Simulation summary

Within LDA, Ti$_2$CoPt$_2$Si$_4$ (space group P$\bar{3}$m1, trigonal) is found to have a volume of 15.1 Å³/atom.
Ga$_4$AlAsN$_6$ (space group R3, rhombohedral) was studied in HLE17, where its hole mass (harmonic mean over directions) equals 1.621 m_e.